Computed values

- bare Cu(100), reaction AlMe3 → AlMe2* + Me* (dissociative adsorption), 1.01 nm² cell: r²SCAN+rVV10 (remark: the saddle may be that of another motion) transition-state Bader charge of the reacting Al atom 2.04 e, transition-state Bader charge of the reacting C atom -0.39 e